Y3Ga4Al2 (C2/m)
functional: DFT-r2SCAN
average volume per atom: 21.2 Å³/atom

CuSbAs2 (I-42d)
functional: DFT-HSE06
calculated band-gap energy: 0.00 eV

CaRh2Al (P4/mmm)
functional: DFT-r2SCAN
hyperbolic window width: 0.00 eV
avg. Im ε_inter for λ from 800 to 2500 nm: 28

AsSO5 (P-1)
functional: DFT-r2SCAN
Pugh ratio (K/G): 1.95
speed of longitudinal sound waves: 5.10 km s⁻¹
shear sound velocity: 2.81 km s⁻¹
mean sound speed: 3.14 km s⁻¹
Debye temperature θD: 405 K
lower limit of lattice thermal conductivity: 1.1 W m-1 K-1

RbPdPaS3 (Cmcm)
functional: r2SCAN+rVV10
calculated band-gap energy: 0.76 eV

Mg6PdSn2 (P-62m)
functional: DFT-r2SCAN
mean net atomic charge of Mg from Bader analysis: 1.47 e
mean net atomic charge of Pd from Bader analysis: -3.92 e
mean net atomic charge of Sn from Bader analysis: -2.45 e

Pd2Se3 (Pmmn)
functional: r2SCAN+rVV10
energy above hull (E_hull): 35 meV atom⁻¹
energy of cohesion: 3.71 eV per atom
crystallographic density Dx: 6.31 g/cm3

BiPdSe (P213)
functional: DFT-r2SCAN
shear modulus of elasticity: 30.7 GPa
E: 82.3 GPa
negative ratio of transverse to axial strain: 0.34
crystallographic density Dx: 9.55 g/cm3
hydrostatic bulk modulus: 86.6 GPa
universal anisotropy index (5G_V/GR + KV/KR − 6): 0.13
experiment: density = 9.86 g/cm³ (padmaite, calculated from X-ray cell)

Ni3Cr2Sb(PO4)6 (R3)
functional: r2SCAN+U
shear modulus of elasticity: 50.8 GPa
E: 136 GPa
negative ratio of transverse to axial strain: 0.34
crystallographic density Dx: 3.81 g/cm3
hydrostatic bulk modulus: 139 GPa
universal anisotropy index (5G_V/GR + KV/KR − 6): 0.12

ScRuRhIn (Pmmm)
functional: DFT-r2SCAN
average volume per atom: 16.3 Å³/atom

TiNi6Sn (P4/mmm)
functional: DFT-r2SCAN
dNN(Ni–Ni): 2.51 Å
shortest Ti–Ni bond length: 2.51 Å
shortest Ni–Sn bond length: 2.57 Å

HfAuZn2 (Cmcm)
functional: DFT-r2SCAN
average volume of hafnium atoms by Bader partitioning: 15.0 Å3
average volume of gold atoms by Bader partitioning: 22.5 Å3
average volume of zinc atoms by Bader partitioning: 14.9 Å3

Sr3AlSn2 (Pnma)
functional: DFT-r2SCAN
E_form: -0.63 eV per atom

MgZrCuAu (F-43m)
functional: DFT-r2SCAN
remark: metallic, and in good metals electrons carry most of the heat
Pugh ratio (K/G): 2.72
speed of longitudinal sound waves: 4.46 km s⁻¹
shear sound velocity: 2.21 km s⁻¹
mean sound speed: 2.48 km s⁻¹
Debye temperature θD: 285 K
lower limit of lattice thermal conductivity: 0.74 W m-1 K-1

SrNiSn2 (R-3m)
functional: DFT-r2SCAN
mean net atomic charge of Sr from Bader analysis: 1.35 e
mean net atomic charge of Ni from Bader analysis: -0.53 e
mean net atomic charge of Sn from Bader analysis: -0.41 e

K3CeP2S8 (P21/c)
functional: r2SCAN+rVV10
mean net atomic charge of K from Bader analysis: 0.85 e
mean net atomic charge of Ce from Bader analysis: 1.90 e
mean net atomic charge of P from Bader analysis: 1.66 e
mean net atomic charge of S from Bader analysis: -0.97 e

Ac2O2S (P-3m1)
functional: DFT-r2SCAN
electric field gradient Vzz at Ac: -0.60 ×10²¹ V/m²
actinium electric field gradient (EFG) asymmetry parameter: 0.00
electric field gradient Vzz at O: -0.96 ×10²¹ V/m²
oxygen electric field gradient (EFG) asymmetry parameter: 0.00
modulus of the oxygen nuclear quadrupole coupling e²Qq/h: 0.591 MHz
highest zero-field quadrupole resonance frequency of the O nuclei: 0.177 MHz

2H-PbI2
functional: r2SCAN+rVV10 shifted to the HSE06 gap
n(0): 2.47
optical dielectric constant: 6.08
n(589 nm): 2.66
long-wavelength Δn: 0.043
optical anisotropy Δn (589 nm): 0.062
Abbe number (νd): 9.6
experiment: refractive index = 2.7, electronic permittivity = 5.9 (2H, along c)

SrScZn2 (P4/mmm)
functional: DFT-r2SCAN
imaginary dielectric function ε2 (interband only) at 0.5 eV: 26
imaginary dielectric function ε2 (interband only) at 0.75 eV: 30
imaginary dielectric function ε2 (interband only) at 1 eV: 31
imaginary dielectric function ε2 (interband only) at 1.25 eV: 25
imaginary dielectric function ε2 (interband only) at 1.5 eV: 18
imaginary dielectric function ε2 (interband only) at 2 eV: 15

Na2Ca2Ta3O10 (I4/mmm)
functional: DFT-r2SCAN
CIE 1976 lightness: 30
CIELAB a* (+ red, − green): -3
b* (CIELAB color): -7
chroma in the CIE L*a*b* colour space: 7

Zr2CoZn (Amm2)
functional: DFT-r2SCAN
average volume per atom: 17.7 Å³/atom

Pr3Si2S8I (C2/c)
functional: r2SCAN shifted to the HSE06 gap
n(0): 2.41
optical dielectric constant: 5.79
n(589 nm): 2.52
long-wavelength Δn: 0.017
optical anisotropy Δn (589 nm): 0.022
Abbe number (νd): 16

Ba2AgF8 (Immm)
functional: r2SCAN shifted to the HSE06 gap
direct absorption edge (α = 1 μm⁻¹): 3.14 eV
calculated onset–gap separation (E_onset − E_gap): 0.11 eV
direct absorption edge (α = 10 μm⁻¹): 3.79 eV
coefficient of direct absorption for 589 nm light: 0.00 per μm
ideal solar cell efficiency for a 0.5 μm thick absorber with direct absorption only: 3.0 %

Sc2PtIn (P4/mmm)
functional: DFT-r2SCAN
resistivity–mean free path product along the worst axis: 13.1 ×10⁻¹⁶ Ω m²